α-cristobalite SiO2(101) with 4.9 single silanols per nm², band of the Hf-N stretch of NH bonded to Hf and N (mixed with the skeletal bend at NH bonded to Hf and N; one mode per cell) at the reacting site after the step O-HfCl3* + N2H4 → O-HfCl2(NHNH2)* + HCl (earlier: HfCl4 binds at O-H and loses Cl as HCl), 1.6 nm² cell by rev-vdW-DF2 (remark: not checked against measurements; the product may have lower forms) -> IIR per cell (E ⊥ surface) 8.6 km/mol
H-passivated 4H-SiC(0001̄) with single-bilayer steps, band of the Si-H stretch of SiH bonded to three C (one mode per cell) at the reacting site before the step SiH2(g) + H* → SiH3* (at a surface Si atom at a step's edge; with very narrow terraces), simulation cell of 2.6 nm² by r²SCAN+rVV10 (remark: not checked against measurements) -> IIR per cell (E ⊥ surface) 6.5 km/mol
Si(001)-(2×1) surface terminated with hydrogen except at the reaction site, band of the bend of CH bonded to C and Si (the 2nd highest in wavenumber of 3 such; one mode per cell) at the reacting site after the step C2H2(g) → C2H2* (at the two atoms of one dimer (bare Si and bare Si)), simulation cell of 2.4 nm² by r²SCAN+rVV10 (remark: not checked against measurements; this method's intensities are noisy on Si and Ge, and weak ones by twofold or more; the product may have lower forms) -> IIR per cell (E ⊥ surface) 1.1 km/mol
hydroxyl-covered (0001) face of alpha-Al₂O₃ with 15.3 bridged OH groups/nm², band of the bend of OH bonded to Mo (mixed with the Mo-O stretch of O bonded to Al and Mo; one mode per cell) at the reacting site after the step O-MoF5* + H2O → O-MoF4(OH)* + HF (earlier: MoF6 binds at O-H and loses F as HF), simulation cell of 1.4 nm² by rev-vdW-DF2 (remark: not checked against measurements; the product may have lower forms) -> IIR per cell (E ⊥ surface) 5.5 km/mol
pristine (0001) face of beta-Si₃N₄, band of the C-H stretch of CH3 bonded to C (the 3rd highest in wavenumber of 3 such; one mode per cell) at the reacting site after the step Hf(NEtMe)4 → Hf(NEtMe)3* + NEtMe*, simulation cell of 1.5 nm² by PBEsol (remark: not checked against measurements; the product may have lower forms) -> IIR per cell (E ⊥ surface) 18 km/mol
clean AlAs(110), band of the skeletal bend at C bonded to As and three C (mixed with the bend of AsH bonded to Al and C; bend of AsH bonded to three Al; the 2nd highest in wavenumber of 3 such; one mode per cell) at the reacting site after the step AsH2C(CH3)3(g) → AsHC(CH3)3* + H* (at two bonded surface atoms (bare Al and bare As)), simulation cell of 1.4 nm² by r²SCAN+rVV10 (remark: not checked against measurements; the product may have lower forms) -> IIR per cell (E ⊥ surface) 0.0 km/mol
fluorinated wurtzite ZnO(0001), with 5.6 bridging F per nm², band of the symmetric Zn-F stretch of F bonded to three Zn (mixed with the motion of the slab's own bonds; 6 modes per cell), 1.1 nm² cell by r²SCAN+rVV10 (remark: not checked against measurements; the slab has an unscreened polarization field; less sure, as it couples to atoms that were held) -> IIR per cell (E ⊥ surface) 98 km/mol
Ge(100)-(2×1), with one H on each dimer atom, band of the rock of CH3 bonded to Si (mixed with the antisymmetric Si-C stretch of CH3 bonded to Si; the 3rd highest in wavenumber of 3 such; 3 modes per cell) at the reacting site after the step Ge-H* + SiMe3(NMe2) → Ge-SiMe3* + HNMe2, 1.3 nm² cell by rev-vdW-DF2 (remark: not checked against measurements; the product may have lower forms) -> IIR per cell (E ⊥ surface) 0.8 km/mol
clean Si0.25Ge0.75(001)-2×1, band of the bend of SiH bonded to two Ge and Si (2 modes per cell) at the reacting site after the step SiH4(g) → SiH3* + H* (at the two atoms of one dimer (bare Si and bare Si)), simulation cell of 2.5 nm² by r²SCAN+rVV10 (remark: not checked against measurements; this method's intensities are noisy on Si and Ge, and weak ones by twofold or more; the product may have lower forms) -> IIR per cell (E ⊥ surface) 0.1 km/mol
AlN(0001), with OH on three in four of the top Al atoms and H2O on the rest, band of the O-H stretch of hydrogen-bonded OH2 bonded to Al (the 4th highest in wavenumber of 6 such; one mode per cell), 1.0 nm² cell by rev-vdW-DF2 (remark: not checked against measurements; the slab has an unscreened polarization field) -> IIR per cell (E ⊥ surface) 2.8 km/mol
Cu(111) (clean), band of the skeletal bend at CH bonded to two C (mixed with the skeletal bend at CH bonded to two C and Cu; the 4th highest in wavenumber of 5 such; one mode per cell) at the reacting site after the step aniline → NHPh* + H* (aniline dissociates at a bond to H), simulation cell of 0.9 nm² by r²SCAN+rVV10 (remark: not checked against measurements; the product may have lower forms) -> IIR per cell (E ⊥ surface) 0.0 km/mol
hydroxylated m-HfO₂(1̄11) with 2.3 terminal and 2.3 bridging OH groups per nm², band of the O-H stretch of hydrogen-bonded OH bonded to two Hf (one mode per cell) at the reacting site after the step O-H* + HfBr4 → O-HfBr3* + HBr, simulation cell of 1.3 nm² by rev-vdW-DF2 (remark: not checked against measurements; the product may have lower forms) -> IIR per cell (E ⊥ surface) 23 km/mol